Computed values

With r²SCAN+rVV10//rev-vdW-DF2, we obtain for the reaction Rh(C2H4)2(Cp)* → Rh(C2H4)2* + (Cp)* on Rh(111) precovered with 5.1 O per nm² (1.57 nm² cell) (remark: the same calculation in rev-vdW-DF2 missed its lab check on clean surfaces' barriers; the energy of spin polarization is rev-vdW-DF2's; any barrier to entering the layer is left out; only an estimate, as no saddle converged; the slab's lower magnetic state isn't used) an E<sub>a</sub>,app (from the gas-phase reactant) of -0.70 eV.